Simulation summary

At the r²SCAN with semicore states level, an In atom (bonded to 6 O at 2.14 to 2.32 Å) in non-crystalline InGaZnO₄ (pristine, quenched model 2) (remark: such values missed their lab check, which had only other elements; a learned potential made the glass) shows a C_Q(¹¹⁵In) of -94 MHz.